Computed values

PBEsol gives a two-dimensional structure of Bi$_{2}$Se$_{3}$ (bismuth selenide) an electron affinity (EA) of 5.11 eV.
PBE predicts that a sheet of In4AlGaTe6 (remark: doubtful) has an electron affinity (EA) of 3.76 eV.
PBEsol predicts that a two-dimensional structure of Sb$_{2}$SeTe$_{2}$ (in-plane ε$_{xx}$ = ε$_{yy}$ = +1.5%) (remark: doubtful) has an electron affinity (EA) of 4.91 eV.
LDA gives a two-dimensional structure of AlNbAs$_{2}$Br$_{2}$ (in-plane ε$_{xx}$ = ε$_{yy}$ = -0.8%) (remark: doubtful) an electron affinity (EA) of 5.08 eV.
LDA gives a sheet of SnGeSeTe (+1.6% uniaxial strain along a shortest lattice vector, other dimensions held) (remark: doubtful) an electron affinity (EA) of 3.62 eV.
PBEsol predicts that a two-dimensional structure of GaAlO$_{3}$ (remark: doubtful) has an electron affinity (EA) of 6.96 eV.
PBE0@PBE gives a two-dimensional structure of ordered In$_{0.5}$Ga$_{0.5}$Se$_{0.5}$Te$_{0.5}$ (in-plane ε$_{xx}$ = ε$_{yy}$ = +2.4%) (remark: doubtful) an electron affinity (EA) of 4.03 eV.
PW91 predicts that a two-dimensional structure of ScTeCl (uniaxial strain ε$_{xx}$ = -2%, x ∥ shortest lattice vector) has an electron affinity (EA) of 4.97 eV.
PBEsol gives a two-dimensional structure of BN (boron nitride) (in-plane ε$_{xx}$ = ε$_{yy}$ = -1%) an electron affinity (EA) of 1.14 eV.
PBEsol gives a two-dimensional structure of AsSbS$_{3}$ (remark: doubtful) an electron affinity (EA) of 4.89 eV.
PBE+U gives a two-dimensional structure of CdNi$_{2}$Br$_{6}$ (uniaxial strain of +2% in the sheet plane, transverse to the shortest primitive vector) an electron affinity (EA) of 4.37 eV.
LDA predicts that a sheet of SnSe (remark: doubtful: the k-points may have missed a band edge, or a crossing of bands) has an electron affinity (EA) of 3.74 eV.
HSE06 gives a sheet of Bi2S3 (on the lattice of Bi2Se3) an electron affinity (EA) of 5.52 eV.
WC gives a sheet of GeBiSbTe4 (+3% uniaxial strain along a shortest lattice vector) (remark: doubtful) an electron affinity (EA) of 4.53 eV.
r2SCAN predicts that a sheet of CdMnCl4 has an electron affinity (EA) of 3.71 eV.
HSE03 gives a sheet of PbHgSe2 (remark: doubtful) an electron affinity (EA) of 5.40 eV.
PBE+D2 gives a sheet of GeSb2SeTe3 (+4% biaxial strain in its plane) (remark: doubtful) an electron affinity (EA) of 4.43 eV.
PBEsol gives a sheet of HfZr2S6 (+3% uniaxial strain in its plane, at right angles to a shortest lattice vector, other dimensions held) an electron affinity (EA) of 5.26 eV.
PBE predicts that a two-dimensional structure of HfZrSeS$_{3}$O$_{2}$ (in-plane ε$_{xx}$ = ε$_{yy}$ = -2%) (remark: doubtful) has an electron affinity (EA) of 4.09 eV.
PBE+D3 gives a two-dimensional structure of GePH$_{6}$F (remark: doubtful) an electron affinity (EA) of 2.30 eV.
optB88-vdW predicts that a two-dimensional structure of PbSe (lead selenide) (in-plane ε$_{xx}$ = ε$_{yy}$ = +2.4%) has an electron affinity (EA) of 3.45 eV.
TPSS predicts that a two-dimensional structure of TiO$_{2}$ (titanium dioxide) has an electron affinity (EA) of 5.59 eV.
rVV10 predicts that a two-dimensional structure of InSb$_{3}$Se$_{3}$Te$_{3}$ (same cell size and shape as BiSb$_{3}$Se$_{3}$Te$_{3}$) (remark: doubtful) has an electron affinity (EA) of 5.02 eV.
HSE06@PBE predicts that a two-dimensional structure of PbBi$_{2}$Se$_{4}$ (uniaxial strain of +3% in the sheet plane, transverse to the shortest primitive vector) has an electron affinity (EA) of 5.07 eV.
PBE predicts that a two-dimensional structure of Sc$_{2}$Se$_{2}$Te (remark: doubtful) has an electron affinity (EA) of 4.79 eV.
revPBE gives a two-dimensional structure of PbSO$_{4}$ (lead sulfate) an electron affinity (EA) of 3.01 eV.
r2SCAN predicts that a two-dimensional structure of ordered W$_{0.5}$Mo$_{0.5}$Te$_{2}$ (in-plane ε$_{xx}$ = ε$_{yy}$ = -0.8%) has an electron affinity (EA) of 3.73 eV.
LDA predicts that a two-dimensional structure of BiOI (bismuth oxyiodide) (uniaxial strain ε$_{xx}$ = +1%, x ∥ shortest lattice vector) has an electron affinity (EA) of 4.93 eV.
TPSS predicts that a two-dimensional structure of ordered AsSeBr$_{0.25}$Cl$_{0.25}$I$_{0.5}$ (uniaxial Δa/a$_{0}$ = +2.25% at fixed transverse dimensions, with a the shortest lattice vector) (remark: doubtful: the k-points may have missed a band edge, or a crossing of bands) has an electron affinity (EA) of 4.11 eV.
PBEsol gives a two-dimensional structure of SnO (tin monoxide) (uniaxial strain ε$_{xx}$ = +1%, x ∥ shortest lattice vector) an electron affinity (EA) of 2.52 eV.
MS2 gives a two-dimensional structure of ordered W$_{0.5}$Mo$_{0.5}$SSe an electron affinity (EA) of 4.05 eV.
r2SCAN gives a two-dimensional structure of MoTe$_{2}$ (molybdenum ditelluride) (uniaxial strain of -1.6% in the sheet plane, transverse to the shortest primitive vector) an electron affinity (EA) of 3.86 eV.